Calculated properties

Q: What does a mean-field microkinetic model on optB88-vdW//rev-vdW-DF2 (worse than guessing on published processes) give for thermal ABC-type ALD of NbSi2 (A = Nb(CH3O)5, B = Si2Cl6, C = H2) on Si-terminated NbSi2(10-12) (doses: 10 Pa for 2 s then 100 Pa for 10 s then 100 Pa for 10 s, with 5 s purges) (remark: this model missed its lab check; growth from the precursor alone may be false; the model has no sink for the precursor's carbon, so any that stays limits growth; saturation is unsure, as dense layers rebuild the surface; no growth of NbSi2, with solid C favoured; that may be false, as this functional puts deposition too far uphill)?
A: The net growth per cycle (GPC) of Nb at 200 °C is 0.00 atoms/nm² and the net growth per cycle (GPC) of Si at 200 °C is 0.013 atoms/nm².